DFT results

- hydroxylated m-HfO₂(001) (7.6 bridging OH nm⁻²), reaction O-H* + O-ZnEt* → (O)2Zn* + C2H6 (later ligand exchange; following O-H* + ZnEt2 → O-ZnEt* + C2H6; the grafted Zn is bonded to two O and one OH of the surface), in-plane supercell area of 1.06 nm²: transition-state theory on rev-vdW-DF2//r2SCAN+rVV10 (remark: r2SCAN+rVV10 missed its lab check on barriers) log10 of the rate constant of crossing the barrier in s⁻¹ (100 °C) -8.3, log10 of the rate constant of crossing the barrier in s⁻¹ (200 °C) -3.9, log10 of the rate constant of crossing the barrier in s⁻¹ (300 °C) -1.0, log10 of the rate constant of crossing the barrier in s⁻¹ (400 °C) 1.0
- α-cristobalite SiO₂(101) terminated by 4.9 non-geminal single silanol groups per nm², reaction O-Co(iPr-amd)* + H2O + H2O → O-Co(OH)* + HiPr-amd + H2O (co-reactant's ligand exchange; following O-H* + Co(iPr-amd)2 → O-Co(iPr-amd)* + HiPr-amd; the grafted Co is bonded to one O and one OH of the surface; iPr-amd = N,N'-diisopropylacetamidinato), A = 1.63 nm² per surface cell: r2SCAN+rVV10 (remark: the reference surface isn't in its lowest form; the reference surface relaxed to a lower form) Bader charge of the reacting Co atom at the transition state 1.33 e
- surface of amorphous Al₂O₃, initially clean, on which O atoms at an areal density of 5.4 nm⁻² have each been replaced with 2 Cl, reaction O(surface) + 2 HCl(g) → 2 Cl(surface) + H2O(g), surface area of 1.11 nm² per cell: HSE06//r2SCAN+rVV10 (remark: not checked against measurements; a rebuilt layer, which a real surface needn't reach; one patch of a glass that a learned potential made) mean reaction energy (from zero up to this coverage) -0.67 eV, mean reaction energy (from 2.7 per nm² up to this coverage) -0.01 eV
- monoclinic zirconium oxide, fluorine-hafnium pair (F_O–Hf_Zr), charge 0, spin 1/2, on the O site with 3 Zr at a mean 2.09 Å, about C1 symmetry, nucleus: Zr with 6 O at 2.12 to 2.26 Å and 1 F at 2.23 Å, with the most spin: HSE06 hybrid DFT (remark: hardly checked against measurements for such a metal; much of the isotropic part may be the PAW potential's error; the isotropic part is numerically unsure by about 3 MHz; the orbital term is left out, and may be large; the isotropic part lacks core polarization) isotropic ⁹¹Zr hyperfine coupling a 80.4 MHz
- bare GaN(10-10), ordered monolayer of the thiol C12H23F3S (R-SH → RS* + H*, R = 12,12,12-trifluorododecyl, H* on a surface anion), 2.43 molecules per nm², 2 per cell: rev-vdW-DF2 (remark: this kind of calculation missed its lab check) monolayer thickness (from the uncoated surface's top atom to the molecules', not counting H) 10.1 Å
- β-Si₃N₄(0001) (6.0 NH₂/nm², 6.0 NH/nm²), C atom (in a molecule with no bond to the surface; bonded to H, 2 C and Hf; one of 10 alike) of intact adsorbed HfCp2Cl2, at a coverage of 0.67/nm²: r2SCAN on r2SCAN+rVV10 geometries Bader charge of C (ground state) -0.22 e, Bader charge of C (with the core hole, counting its charge) -1.28 e, adsorbate's gain of Bader electrons with the core hole (which overstates the charge transfer) 0.06, range of the initial-state C 1s shifts over the like atoms (highest less lowest) 0.20 eV
- diamond cubic silicon, antimony-selenium pair (Sb_Si–Se_Si), charge 0, spin 1/2, about C3v symmetry, nucleus: Se with 3 Si at 2.42 Å, part of the defect, 2.42 Å from the atom with the most spin: PBEsol on HSE06 geometries (remark: probably depends on the cell's size; the isotropic part lacks core polarization; in a test radical the isotropic part was over 25% off the all-electron value) isotropic ⁷⁷Se hyperfine coupling a 529 MHz, axial ⁷⁷Se hyperfine coupling b (A∥ = a + 2b) 10.9 MHz
- amorphous In-Ga oxide (In:Ga = 2:1), Ga atom (bonded to 4 O at 1.81 to 1.83 Å), defect-free, quenched sample 3: LAK on r2SCAN geometries (remark: such values missed their lab check; a learned potential made the glass) quadrupole coupling C_Q of ⁷¹Ga 17.8 MHz